DFT results

triclinic BaCaHgP2 (space group P1), P1 ordered phase, 57% dissimilar pairs; r2SCAN; volumetric mass density 5.386 g/cm³; average nearest-neighbor distance ⟨dNN⟩ 2.789 Å; lattice constant a 8.504 Å; cell parameter along the b axis 8.510 Å; c-axis length 8.796 Å
rhombohedral Mn3O7P (space group R3m); PBEsol; volumetric mass density 4.048 g/cm³; average nearest-neighbor distance ⟨dNN⟩ 1.709 Å; lattice constant a 7.995 Å; c-axis length 6.842 Å; ⟨dNN⟩ (Mn site, 5-fold coordination) 1.955 Å
orthorhombic CoHf4Ru3 (space group Pmmm); PBEsol; volumetric mass density 13.86 g/cm³; average nearest-neighbor distance ⟨dNN⟩ 2.737 Å; lattice constant a 3.186 Å; cell parameter along the b axis 4.502 Å; c-axis length 8.988 Å; ⟨dNN⟩ (Ru site, 8-fold coordination) 2.762 Å
orthorhombic MgMn2SeTe2 (space group Immm); PBEsol (remark: not the ground state); volumetric mass density 5.861 g/cm³; average nearest-neighbor distance ⟨dNN⟩ 2.733 Å; lattice constant a 3.980 Å; cell parameter along the b axis 5.577 Å; c-axis length 11.96 Å; ⟨dNN⟩ (Mn site, 6-fold coordination) 2.790 Å
tetragonal FeIn5Ni4 (space group P4/mmm); PBEsol; volumetric mass density 9.555 g/cm³; average nearest-neighbor distance ⟨dNN⟩ 2.687 Å; lattice constant a 3.092 Å; c-axis length 15.72 Å; ⟨dNN⟩ (Ni site, 8-fold coordination) 2.684 Å
rhombohedral Cl3Cs3MoO3 (space group R3); HSE06; volumetric mass density 3.733 g/cm³; average nearest-neighbor distance ⟨dNN⟩ 2.474 Å; lattice constant a 7.464 Å; c-axis length 17.95 Å; average first-shell bond length around the Cl site 2.653 Å
Al3Y3AgCuZn (space group P-6); r2SCAN; volumetric mass density 5.358 g/cm³; average nearest-neighbor distance ⟨dNN⟩ 2.761 Å; lattice constant a 7.131 Å; c-axis length 4.113 Å; ⟨dNN⟩ (Al site, 12-fold coordination) 3.015 Å
La2BiTe (space group Cmme); r2SCAN; volumetric mass density 7.161 g/cm³; average nearest-neighbor distance ⟨dNN⟩ 3.283 Å; lattice constant a 9.311 Å; cell parameter along the b axis 13.16 Å; c-axis length 9.297 Å
tetragonal CuIr (space group I41/amd); r2SCAN; volumetric mass density 16.36 g/cm³; average nearest-neighbor distance ⟨dNN⟩ 2.634 Å; lattice constant a 3.743 Å; c-axis length 7.412 Å; ⟨dNN⟩ (Cu site, 12-fold coordination) 2.638 Å
cubic CoNi2Sn (space group F-43m); PBEsol; volumetric mass density 9.836 g/cm³; average nearest-neighbor distance ⟨dNN⟩ 2.529 Å; lattice constant a 5.840 Å; ⟨dNN⟩ (Ni site, 8-fold coordination) 2.529 Å
Au5Zn (space group P-62m); PBEsol; volumetric mass density 17.59 g/cm³; average nearest-neighbor distance ⟨dNN⟩ 2.826 Å; lattice constant a 4.933 Å; c-axis length 4.704 Å; ⟨dNN⟩ (Zn site, 12-fold coordination) 2.852 Å
triclinic NiPdPt2Se8 (space group P-1); r2SCAN+rVV10; volumetric mass density 8.260 g/cm³; average nearest-neighbor distance ⟨dNN⟩ 2.451 Å; lattice constant a 6.234 Å; cell parameter along the b axis 6.260 Å; c-axis length 7.420 Å; ⟨dNN⟩ (Se site, 3-fold coordination) 2.488 Å
zinc blende tantalum(IV) carbide; r2SCAN; volumetric mass density 11.46 g/cm³; average nearest-neighbor distance ⟨dNN⟩ 2.086 Å; lattice constant a 4.818 Å; ⟨dNN⟩ (C site, 4-fold coordination) 2.086 Å [experiment: TaC (NaCl type, Fm-3m): density 14.65 g/cm³ (X-ray)]
monoclinic CdPb3S3Se3Zn2 (space group Cm); HSE06; volumetric mass density 5.836 g/cm³; average nearest-neighbor distance ⟨dNN⟩ 2.545 Å; lattice constant a 15.25 Å; cell parameter along the b axis 4.232 Å; c-axis length 10.58 Å; conventional-cell β 93.75 °
hexagonal Br2ILi (space group P63/mmc); PBEsol; volumetric mass density 4.023 g/cm³; average nearest-neighbor distance ⟨dNN⟩ 2.716 Å; lattice constant a 4.168 Å; c-axis length 16.11 Å; ⟨dNN⟩ (Li site, 6-fold coordination) 2.745 Å
orthorhombic Cu2GeY2 (space group Cmmm); r2SCAN; volumetric mass density 6.390 g/cm³; average nearest-neighbor distance ⟨dNN⟩ 2.679 Å; lattice constant a 4.148 Å; cell parameter along the b axis 13.21 Å; c-axis length 3.581 Å; ⟨dNN⟩ (Ge site, 2-fold coordination) 2.630 Å